* HfPt2Se5Te (space group Cm, no. 8), (010) facet, slab thickness = 5.6 Å: r2SCAN meta-GGA WF 5.16 eV
* Co (space group Fm-3m, no. 225), (001) facet, slab thickness = 12.3 Å: DFT (PBE) WF 4.65 eV [expt.: Co (fcc, Fm-3m): work function = 5 eV]
* Ni2Cu3, thin film exposing the (001) face, ~12 Å slab cut parallel to the {110} planes of the cubic parent structure: vdW-DF-C09 WF 4.76 eV
* FeCoB2 (space group P2_1/m, no. 11), (010) facet, slab thickness = 7.5 Å: DFT (PBE) WF 5.07 eV
* ZrTaS4 (space group P2/m, no. 10), two-dimensional structure, 1L nanosheet: DFT (PBE) WF 5.25 eV
* MgFe2O3, thin film exposing the (001) face, thickness ~13 Å, Co replacing the outermost Fe atoms: PBE+D2 WF 3.88 eV
* clinocervantite (SbO2), (001) facet, slab thickness = 11.7 Å: DFT (PBEsol) WF 6.36 eV
* MnNiCl2I2 (space group Cm, no. 8), two-dimensional structure, 1L nanosheet: DFT-LDA (remark: doubtful) WF 5.06 eV
* ordered Hf0.5Zr0.5Si2 (space group Pmma, no. 51), (100) facet, slab thickness = 7.3 Å: DFT-LDA WF 4.52 eV
* L10 NiPt (space group P4/mmm, no. 123), (110) facet, slab thickness = 3.8 Å: DFT (PBE) WF 5.41 eV
* Ta3Ge2Si4 (space group C2), (001) surface, 20.0 Å film: DFT (PBE) WF 4.31 eV
* Al, (001) facet, slab thickness = 16.1 Å: DFT-LDA WF 4.42 eV [expt.: work function = 4.41 eV (fcc, (001) face)]
* TiSi (space group Cmmm, no. 65), (010) facet, slab thickness = 10.3 Å: r2SCAN meta-GGA WF 3.63 eV
* orthorhombic Cu2GeSe3 (space group Imm2), (010) surface, 5.9 Å film: DFT (PBEsol) WF 4.58 eV
* Sn4S4Te3Se, two-dimensional structure: DFT (PBEsol) WF 4.92 eV
* hexagonal close-packed Ir, (0001) facet, slab thickness = 11.1 Å: vdW-DF-C09 WF 5.33 eV [expt.: Ir (fcc, Fm-3m): work function = 5.27 eV]
* VO2(R), (001) facet, slab thickness = 4.2 Å: DFT (PBEsol) WF 4.78 eV [expt.: VO2 (P21/c): work function = 4.81 eV]
* CoFe (space group Imma, no. 74), (001) facet, slab thickness = 4.0 Å: DFT (PBEsol) WF 4.91 eV
* LaSe, (110) film, about 8 Å thick: optB88-vdW WF 2.75 eV
* AlScO3 (space group P3m1), sheet, 2 layers: PBE+D3(BJ) (remark: doubtful) WF 8.74 eV
* pyrite-type PtSb2, (111) facet, slab thickness = 3.7 Å: DFT (PBEsol) WF 4.34 eV
* EuB6 (space group Pm-3m, no. 221), (110) facet, slab thickness = 5.8 Å: DFT (PBEsol) WF 4.98 eV [expt.: EuB6 (Pm-3m): work function = 4.9 eV (probably apparent work function, thermionic emission)]
* ordered Sn0.5Ge0.5, thin film exposing the (100) face, thickness ~11 Å, Si replacing the outermost Sn atoms: DFT (PBEsol) WF 4.25 eV
* Sn3STe2 (space group P-3m1, no. 164), (10-10) facet, slab thickness = 11.2 Å: DFT (PBEsol) WF 4.35 eV